Calculated properties

Within r²SCAN on HSE06 geometries, Cd on Si's site in alpha-quartz SiO2 (P3221) (charge -1, spin 1/2, about C1 symmetry, nucleus: O with 1 Si at 1.66 Å and 1 Cd at 2.40 Å, with the most spin) is found to have a quadrupole coupling eQVzz/h of ¹⁷O of -13.0 MHz and a net spin on the atom (in its Voronoi cell) of 0.792 electrons.

Within CCSD(T)//ωB97X-D3(BJ), the gas-phase dissociative ionization e⁻ + Ir(CO)(PMe3) → Ir(CO) + PMe3⁺ + 2 e⁻ (remark: not checked against measurements) is found to have a thermochemical threshold energy at 0 K of 10.19 eV.

a free-standing (111) film of 6 cation layers cut from polar orthorhombic (Pca21) HfO2 (polar axis c, with 1 × (OH⁻ added on the positive face and H⁺ added on the negative face), doped with 2 N for O and 1 O vacancy per 45 Å² cell, dopants in the outermost cation layer at the polarization's positive face) was studied in r²SCAN+rVV10 (remark: not checked against measurements; includes a lasting rearrangement of the host), where its shortest distance from N to O vacancy equals 2.57 Å, its shortest distance from N to N equals 3.43 Å, its shortest distance from O vacancy to N equals 2.91 Å and its mean change in the bond vectors far from the dopants equals 0.00 Å.

Within HSE06-D3(BJ)//r²SCAN+rVV10, the reaction Ga(C2H5)3(g) → Ga(C2H5)2* + C2H5* (dissociative adsorption; Ga(C2H5)2 goes to the As atom and C2H5 to the Ga atom) at two bonded surface atoms (bare Ga and bare As) on GaAs (111)A (clean, 2x2 reconstruction) (1.66 nm² cell) (remark: r2SCAN+rVV10 missed its lab check on barriers) is found to have an activation barrier (from the adsorbed state) of 0.10 eV, a transition-state energy (relative to the separated reactants) of -0.99 eV, a reverse barrier of 0.82 eV and an overall barrier (largest rise from any state to a later one) of 0.10 eV.

The etch step (*N)2SiF2 + HF(g) + H2O(g) → (*N)SiF3 + *NH + H2O(g) (HF breaking the Si-N back bond, with H2O as the proton's relay; once the site has reacted with 1 HF; the site also has a dative bond to *NH2) on β-Si3N4(0001) with surface densities of 6.0 NH2/nm² and 6.0 NH/nm² (1.50 nm² cell) was studied in rev-vdW-DF2//r²SCAN+rVV10 (remark: not checked against measurements; other bonds change too), where its reaction energy (from the separated reactants to the separated products, at the best site found) equals -1.47 eV.

Within LAK on r²SCAN geometries, an O atom (bonded to 3 Ga; 2.56 Å from the defect) at an O vacancy (charge +2; the missing O was bonded to 2 Ga and 1 Zn; nearest metals Ga at 2.1 Å, Ga at 2.4 Å, Ga at 2.8 Å, Ga at 3.0 Å and Zn at 3.2 Å) in amorphous In-Ga-Zn oxide (In:Ga:Zn = 1:4:1) (remark: such values missed their lab check; a learned potential made the glass) is found to have a quadrupole coupling C_Q of ¹⁷O of 5.98 MHz.

Ge on a lattice site neighboring Au on a lattice site (Ge(Si)–Au(Si)) in diamond cubic Si (Fd-3m) (charge +1, spin 1, about Cs symmetry, nucleus: Ge with 3 Si at 2.39 to 2.40 Å and 1 Au at 2.57 Å, part of the defect, 2.57 Å from the atom with the most spin) was studied in HSE06 (remark: the ground state is unsure; the isotropic part lacks core polarization), where its isotropic ⁷³Ge hyperfine coupling a equals 1.94 MHz and its axial ⁷³Ge hyperfine coupling b (A∥ = a + 2b) equals -0.39 MHz.

Within r²SCAN ΔSCF on r²SCAN+rVV10 geometries, a surface O atom (bonded to 2 Ta, and to Ta of the adsorbate; 1.9 Å below the adsorbate-free surface's top heavy atom) beside the adsorbed product of the step O-Ta(NMe2)4* + H2O → O-Ta(NMe2)3(OH)* + HNMe2 (earlier: Ta(NMe2)5 binds at O-H and loses NMe2 as HNMe2) on Ta2O5 (amorphous, 4.7 surface OH per nm²) (coverage 0.79 per nm²) (remark: its lab check passed, but had no case like this; one small patch, and a learned potential made the glass; the surface is metastable, as it has a lower form; the product may have lower forms) is found to have a core-level O 1s binding energy (from the vacuum level of the adsorbate-free surface, calibrated to one measured line) of 535.21 eV, a core-level O 1s binding-energy shift (relative to the substrate's own line) of -0.02 eV, an initial-state part of the O 1s shift (relative to the substrate's own line) of -0.06 eV and a final-state (screening) part of the O 1s shift (relative to the substrate's own line) of 0.04 eV.